Calculated properties

- Ba2CaAu intermetallic (#123), on the lattice of Ba2SrAu: DFT (PBEsol) phonon-limited in-plane resistivity ρab at 300 K 37.66 μΩ·cm, c-axis resistivity due to electron-phonon scattering at 300 K 42.23 μΩ·cm, λep 0.301, electron mean free path at 300 K 5.902 nm
- scandium sulfide Sc2S (#129), +1.5% biaxial strain in the (100) plane: HISS lowest q = 0 optical phonon frequency ν_opt (minus sign if imaginary) 93.22 1/cm
- WNi3Ga2 intermetallic (#123): DFT (PBEsol) elastic stiffness c33 227.3 GPa, elastic stiffness c44 124.2 GPa, directionally averaged bare plasma frequency 5.653 eV, bare in-plane plasma frequency ωp,ab 6.073 eV, ωp ∥ c 4.702 eV, ρ × λ (directional average) 8.286 10⁻¹⁶ Ω m²
- NaLiCoSnO4 (P2/m): hybrid DFT (HSE06) mean Na–neighbor distance (6 nearest neighbors) 2.323 Å, mean Li–neighbor distance (6 nearest neighbors) 2.347 Å
- indium gallium antimonide InGa5Sb6 (#146): DFT (r2SCAN) formation energy -0.21 eV/atom
- barium yttrium selenide BaY2Se3 (#164): PBEsol+SOC average DOS within approximately ±0.2 eV of the Fermi level 0.413 states/eV per atom
- GeS2 (#43), +1.6% uniaxial strain along [010], other dimensions held: DFT (PBEsol) mean nearest-neighbor separation 2.231 Å, minimum distance from S to its nearest neighbors 2.228 Å, d_max from S to its first coordination shell 2.243 Å
- potassium cadmium tin sulfide K2CdSnS4 (#82): SCAN+rVV10 mean atomic volume 27.9 Å³ per atom
- AlInAsSb (#25), -2.4% biaxial strain in the (100) plane: PET-MAD-S 1.6 (machine-learned potential) mean atomic volume 27.8 Å³ per atom
- Nb4Ru3Al intermetallic (#123): hybrid DFT (HSE06) formation energy -0.33 eV/atom
- PbCdAgNaO4 (#82): optB86b-vdW average DOS within approximately ±0.2 eV of the Fermi level 0.413 states/eV per atom
- GeGaAsTe (#156): HSE06+D3(BJ) electron band mass 0.19 m0
- Cd4BeMgSe2Te4 (#5): DFT (PBEsol) K0 46 GPa
- SrNiGa3 intermetallic (#107): DFT (PBEsol) (remark: without LO-TO splitting) highest-frequency Γ mode without LO–TO splitting 228 1/cm
- yttrium bismuth oxide Y2BiO2 (#139), +4.5% uniaxial strain along [100]: PET-OMat-S (machine-learned potential) lowest q = 0 optical phonon frequency ν_opt (minus sign if imaginary) 51.65 1/cm
- CdCN2 (#166), -1% biaxial strain in the (0001) plane: MN12-SX calculated direct band gap 3.359 eV